Computed values

- Al2GaP2As in P3m1: GGA-PBEsol elastic constant C33 160.6 GPa, elastic constant C44 39.64 GPa, Poisson's ratio (Hill average) 0.264, Vickers hardness (empirical estimate) 6.853 GPa, longitudinal speed of sound in a polycrystal 6.438 km/s, transverse speed of sound in a polycrystal 3.648 km/s
- trigonal elemental selenium in P3_121, no. 152: GGA-PBE elastic constant C33 70.31 GPa, elastic constant C44 11.84 GPa, Poisson's ratio (Hill average) 0.225 [experiment: C33 = 76.1 GPa (trigonal, single crystal, 298 K), C44 = 14.9 GPa (hexagonal, single crystal, 300 K), Poisson's ratio = 0.27]
- scandium gallium hydride (Sc3GaH12) in R-3m, no. 166: GGA-PBEsol elastic constant C33 66.12 GPa, elastic constant C44 1.74 GPa, Poisson's ratio (Hill average) 0.358, longitudinal speed of sound in a polycrystal 4.982 km/s, transverse speed of sound in a polycrystal 2.345 km/s, elastic Debye temperature 312.8 K
- wurtzite cadmium monosulfide in P6_3mc, no. 186: GGA-PBE elastic constant C33 86.07 GPa, elastic constant C44 14.94 GPa, Poisson's ratio (Hill average) 0.356, longitudinal speed of sound in a polycrystal 4.095 km/s, transverse speed of sound in a polycrystal 1.937 km/s, elastic Debye temperature 218.3 K [experiment: C33 = 93.8 GPa (wurtzite, 300 K), C44 = 14.9 GPa (hexagonal, single crystal, 298 K), Poisson's ratio = 0.38 (hexagonal, polycrystal, 293 K), longitudinal speed of sound = 4.24 km/s (wurtzite), transverse speed of sound = 1800 m/s (hexagonal, class 6mm, piezoelectrically stiffened shear mode v4D), Debye temperature = 215 K (wurtzite, calorimetric, low-temperature limit)]
- niobium telluride (Nb3Te4) in P6_3/m, no. 176: GGA-PBEsol elastic constant C33 139.3 GPa, elastic constant C44 61.73 GPa, Poisson's ratio (Hill average) 0.238, longitudinal speed of sound in a polycrystal 4.145 km/s, transverse speed of sound in a polycrystal 2.430 km/s, elastic Debye temperature 273.4 K
- ordered AlP0.5As0.25Sb0.25 in R3m, no. 160: r²SCAN+SOC elastic constant C33 154.4 GPa, elastic constant C44 38.08 GPa, Poisson's ratio (Hill average) 0.256, Vickers hardness (empirical estimate) 6.611 GPa, longitudinal speed of sound in a polycrystal 6.373 km/s, transverse speed of sound in a polycrystal 3.651 km/s
- trilithium arsenide in P6_3/mmc, no. 194: GGA-PBEsol elastic constant C33 94.59 GPa, elastic constant C44 22.20 GPa, Poisson's ratio (Hill average) 0.158, longitudinal speed of sound in a polycrystal 5.545 km/s, transverse speed of sound in a polycrystal 3.533 km/s, elastic Debye temperature 461.9 K
- ordered Sn0.25Si0.75 in P3m1, no. 156, at the lattice parameters of GeSi3: r2SCAN meta-GGA elastic constant C33 254.7 GPa, elastic constant C44 37.61 GPa, Poisson's ratio (Hill average) 0.331, longitudinal speed of sound in a polycrystal 6.839 km/s, transverse speed of sound in a polycrystal 3.440 km/s, elastic Debye temperature 418.4 K
- aluminum monophosphide in P6_3mc, no. 186, at the lattice parameters of AlAs: GGA-PBEsol elastic constant C33 125.3 GPa, elastic constant C44 36.83 GPa
- yttrium scandium indium nitride (YScInN3) in P3m1, no. 156: vdW-DF2 elastic constant C33 288.3 GPa, elastic constant C44 55.77 GPa, Poisson's ratio (Hill average) 0.283, longitudinal speed of sound in a polycrystal 6.438 km/s, transverse speed of sound in a polycrystal 3.542 km/s, elastic Debye temperature 487.6 K
- indium(II) sulfide in P6_3/mmc, no. 194: rev-vdW-DF2 elastic constant C33 38.64 GPa, elastic constant C44 10.20 GPa, Poisson's ratio (Hill average) 0.278
- ordered Si0.5Ge0.5 in I-4m2, no. 119: GGA-PBEsol elastic constant C33 135.9 GPa, elastic constant C44 67.90 GPa